crystal & space group & case & functional & remark & result \\
\hline
Ni$_3$Mg$_2$O$_8$ & C2/m & - & DFT-HSE06 & - & density 4.703 g/cm³; mean distance to the nearest neighbour 1.862 Å; lattice constant a 9.916 Å; lattice constant b 5.566 Å; lattice constant c 4.730 Å; β of the conventional cell 107.5 ° \\
Al$_5$Ti$_2$ & P$\bar{1}$ & neutral aluminum on the titanium site (Al$_{\mathrm{Ti}}$), 28-atom cell, Al-rich growth conditions & DFT-HSE06 & doubtful: it includes the strain energy of another functional's geometry & formation energy -0.5 eV \\
Zr$_3$Se$_4$Te$_2$ & C2/m & - & r2SCAN+D3(BJ) & - & mean spacing of the layers 6.453 Å \\
CaSr$_4$O$_5$(110) surface & I4/m & t$_{film}$ = 22.6 Å & DFT-PBEsol & doubtful: two programs disagree under PBEsol & electron affinity 1.0 eV \\
BaSrCdPBi & Cmc21 & - & PET-OMat-S (machine-learned potential) & - & volume 33 Å³/atom \\
SnGe$_4$Si & Cm & neutral germanium on the tin site (Ge$_{\mathrm{Sn}}$) (next to 2 Ge and 2 Si), 36-site supercell, all Δμ = 0 relative to the elemental phases & DFT-r2SCAN & doubtful: it includes the strain energy of another functional's geometry & formation energy -0.2 eV \\
AgY$_3$Ca$_3$S$_8$ & R$\bar{3}$m & neutral silver on the yttrium site (Ag$_{\mathrm{Y}}$), 30 atoms per supercell & DFT-r2SCAN & - & mean outward shift of the defect site's first shell of neighbours 0.073 Å; largest shift of a host atom 0.372 Å \\
Cd$_8$S$_5$Te$_3$ & Cm & substitutional phosphorus impurity at the sulfur site (P$_{\mathrm{S}}$) (site 5 of 5), 1 of 10 replaced & DFT-PBEsol & - & substitution energy 1.8 eV \\
Tl$_2$PdCl$_6$(111) surface & Fm$\bar{3}$m & t$_{film}$ = 11.2 Å & HSE03 & - & electron affinity 5.5 eV \\
TlSe-type GaInTe$_2$ & - & substitutional germanium impurity at the tellurium site (Ge$_{\mathrm{Te}}$), 1 of 16 replaced & DFT-PBEsol & - & substitution energy 1.4 eV \\
NiRhIrHf & Pmmm & neutral nickel on the iridium site (Ni$_{\mathrm{Ir}}$), 32 atoms per supercell & optB88-vdW & - & density of states within about 0.4 eV of the Fermi level 0.885 states/eV per atom \\
AlIn$_3$As$_4$ & P$\bar{4}$m2 & neutral native indium interstitial (In$_{\mathrm{i}}$), 32-site supercell, all Δμ = 0 relative to the elemental phases & DFT (LDA) & doubtful: it includes the strain energy of another functional's geometry & formation energy 2.5 eV \\
orthorhombic BeSiN$_2$ & - & substitutional vanadium impurity at the silicon site, 1 of 8 replaced & DFT-r2SCAN & - & substitution energy 2.1 eV \\
Al$_2$PAs & Pca2$_1$ & - & mTASK & - & hole mass (harmonic mean over directions) 0.404 m_e \\
Cd7HgS4Se4 & P1 & neutral S vacancy (site 2 of 4), 32-atom cell, from the pure elements & DFT-PBEsol & - & formation energy 2.1 eV \\
Ir$_3$RuCa$_2$Si$_4$ & P$\bar{4}$m2 & substitutional yttrium impurity at the calcium site (Y$_{\mathrm{Ca}}$), 1 of 8 replaced & PET-MAD-S 1.6 (machine-learned potential) & - & substitution energy -0.9 eV \\
Ag4Cu3 & R3m & neutral Cu vacancy (site 1 of 3), 28-atom cell, Ag-rich & MACE-MPA-0 (machine-learned potential) & - & formation energy 0.8 eV \\
Ga$_2$Zn$_2$Sc & I4/mmm & substitutional thallium impurity at the gallium site (Tl$_{\mathrm{Ga}}$), 1 of 10 replaced & r2SCAN+SOC & doubtful: it includes the strain energy of another functional's geometry & substitution energy 1.2 eV \\
Hf$_2$SrBa$_2$O$_7$ & I4/mmm & substitutional calcium impurity at the barium site (Ca$_{\mathrm{Ba}}$), 1 of 4 replaced & DFT-r2SCAN & - & substitution energy 0.6 eV \\
BaSrAu4 & - & (100) film, about 7 Å thick ({11-20} on the underlying hexagonal axes), with Ag for the outermost Au & DFT-r2SCAN & - & density of states within about 0.2 eV of the Fermi level 0.311 states/eV per atom \\
Ni$_2$CoTi$_2$Si$_{10}$ & R$\bar{3}$m & neutral vacancy on the silicon sublattice (V$_{\mathrm{Si}}$) (next to 1 Co, 3 Ni and 6 Si), 45-site supercell, all Δμ = 0 relative to the elemental phases & DFT-PBEsol & - & formation energy 1.8 eV \\
PtCo$_2$ & - & (110)-cut slab, approx. thickness: 7 Å, orientation: {100} (parent cubic basis), substitution: Rh for outermost Co & DFT-PBEsol & - & mean distance to the nearest neighbour 2.486 Å; height between the outermost atoms 5.693 Å; distance from a replaced site to the nearest atom of the rest of the film 2.490 Å \\
alpha-Si$_3$N$_4$ & - & substitutional rhenium impurity at the silicon site (Re$_{\mathrm{Si}}$) (site 1 of 2), 1 of 12 replaced & BLYP & - & calculated gap between filled and empty levels 0.199 eV \\
MoZr$_3$Hf$_2$N$_6$ & P31m & neutral molybdenum on the hafnium site (Mo$_{\mathrm{Hf}}$), 36-site supercell, all Δμ = 0 relative to the elemental phases & WC & doubtful: it includes the strain energy of another functional's geometry & formation energy 3.4 eV \\
Bi$_4$CeLaLi$_6$ & C2/m & - & MACE-MPA-0 (machine-learned potential) & - & volume 24 Å³/atom \\
Hf3CSb & Cmcm & O substituting for C, 1 in 6 & r2SCAN+D3(BJ)-ATM & - & density of states within about 0.4 eV of the Fermi level 0.366 states/eV per atom \\
Ni$_3$GeSi$_2$ & - & (001)-cut slab, thickness ≈ 8 Å, indexed as {101} in the underlying tetragonal cell & DFT-PBEsol & - & density of states within about 0.2 eV of the Fermi level 0.473 states/eV per atom \\
Sn$_3$InAg(001) surface & C2/m & t$_{film}$ = 17.4 Å & r2SCAN+SOC & - & work function 4.2 eV \\
MgZnIn4Si2N8 & Amm2 & - & DFT-PBEsol & - & volume 13 Å³/atom \\
HgAs$_2$(11$\bar{2}$0) surface & P$\bar{3}$m1 & t$_{film}$ = 9.2 Å & vdW-DF3-opt2 & - & electron affinity 4.3 eV \\
MoTa$_8$ & I4/mmm & - & PET-MAD-S 1.6 (machine-learned potential) & without LO-TO splitting & highest zone-center phonon frequency 178 cm-1 \\
post-titanite CaGe$_2$O$_5$ & - & substitutional zinc impurity at the germanium site (Zn$_{\mathrm{Ge}}$) (6-fold site), 1 of 8 replaced & DFT-HSE06 & - & substitution energy 5.0 eV \\